{"compound": "InMe3 adsorbed on aminated monoclinic HfO2(001), with 3.8 bridging NH2 and 3.8 bridging OH per nm²", "system": "intact molecule, surface coverage 0.95 nm^-2", "method": "r2SCAN+rVV10", "remark": "not checked against measurements; the surface is metastable, as it has a lower form", "adsorption energy, negative when adsorption is favourable [eV]": -1.17}
{"compound": "amorphous InGaZnO4", "system": "Zn atom (bonded to 4 O; 2.53 Å from the defect) at interstitial H (charge -1; as a hydroxyl; nearest metals In at 2.4 Å, Zn at 2.5 Å, Ga at 2.6 Å, Zn at 2.9 Å and In at 3.0 Å)", "method": "HSE06 on r2SCAN geometries", "remark": "such values missed their lab check; a learned potential made the glass; the structure isn't a minimum in HSE06; it may ionize in a larger cell; metals trap two of the electrons, and in HSE06 such forms are almost never as stable as charge +1", "⁶⁷Zn NQCC (C_Q) [MHz]": 21.7}
{"compound": "Sc(MeCp)3 adsorbed on α-cristobalite SiO2(101) with 4.9 single silanols per nm²", "system": "intact molecule, surface coverage 0.61 nm^-2", "method": "r2SCAN+rVV10", "remark": "this method missed its lab check; partly dissociated, with a bond stretched by over 18%", "adsorption energy, negative when adsorption is favourable [eV]": -1.17}
{"compound": "Si(111), with one H on each top Si atom", "system": "ordered monolayer of the alkene C14H12 (Si-H* + R-CH=CH2 → Si-CH2CH2R*, R = biphenyl-4-yl), 5.21 molecules per nm², 2 per cell", "method": "r2SCAN+rVV10 on rev-vdW-DF2 geometries", "remark": "not checked against measurements", "reaction energy per molecule relative to the uncoated surface and gas-phase molecules (negative = favorable) [eV]": -1.78}
{"compound": "pristine Ru(0001)", "system": "Zn atom (in CH3Zn; bonded to C, and to 3 Ru of the surface) of reacted ZnMe2 (split into CH3Zn (on Ru) and CH3 (on Ru)), surface coverage 0.99 nm⁻²", "method": "PBEsol ΔSCF on r2SCAN+rVV10 geometries", "remark": "its lab check passed, but had no case like this; its calibration, in a metal, may not carry over; other products may be lower", "Zn 2p3/2 core-level binding energy relative to E_F (calibrated against one experimental peak) [eV]": 1020.86}
{"compound": "reaction Mo(cyclo[C(CHCH3)CHCHCHCH])(EtCp)* → Mo(EtCp)* + cyclo[C(CHCH3)CHCHCHCH]* on Mo(110)", "method": "optB88-vdW//rev-vdW-DF2", "remark": "this method puts whole depositions too far uphill", "reaction energy for separately adsorbed reactants and products [eV]": 0.02}